Calculated properties

According to r²SCANh, of the electrons alone, at long wavelengths, ordered CaSiSb$_{1.5}$P$_{0.5}$ (C2, no. 5) has an optical birefringence of 0.154 and a RI of 3.193.